1. RbLi2SbBr6 (R-3): optB88-vdW ΔHf -1.69 eV per atom
2. RbAu2PSe4 (I222): MACE-MPA-0 (machine-learned potential) average volume per atom 31.1 Å^3/atom